Calculated properties

[PBEsol] Nb5Si3 in Fmmm, Bi substituting for Si (site 3 of 3), 1 in 12: energy of substitution = 4.29 eV
[HSE06] Rh3AuZn4 in Pmmm, point defect Cd_Au, 1 out of 4: energy of substitution = 0.44 eV
[PBEsol] ZrSb in Cmcm, (010) surface, 10.4 Å film: surface energy γ = 1.04 J/m2
[PBEsol+DMFT] CrCo4Ga3 in P4/mmm: largest local d moment surviving at long times in the paramagnet = 1.845 μ_B, largest instantaneous d-shell magnetic moment = 2.626 μ_B
[r2SCAN] LaY3O6 in R3, point defect Li_i×, supercell of 30 atoms: max. displacement of host atoms = 0.427 Å
[PBEsol] CeSnBi2 in C2/m: mean density of states in a window of roughly ±0.4 eV centred on EF = 2.291 states/eV per atom
[HSE06] MgRh2PdB in P4/mmm, point defect Mg_Rh×, supercell of 30 atoms: mean density of states in a window of roughly ±0.4 eV centred on EF = 0.426 states/eV per atom
[r2SCAN] TiAu2 in I4/mmm, point defect Zr_Au, 1 out of 18: unit-cell edge length a = 3.442 Å, unit-cell parameter c = 8.689 Å, average distance from the dopant site to its 10 nearest neighbors = 2.880 Å, relative change in volume per atom = 1.701 %